Calculated properties

## Nb5As3 (space group Pnma)
r²SCAN results
theoretical E_gap: 0.00 eV

## trigonal N2H4·H2O (space group P3121)
HSE results
theoretical E_gap: 6.40 eV

## trigonal ordered NiSe0.5S1.5 (space group P-3m1)
HSE results
theoretical E_gap: 0.00 eV

## monoclinic RhGe13Si17P (space group Pm)
HSE results
theoretical E_gap: 0.00 eV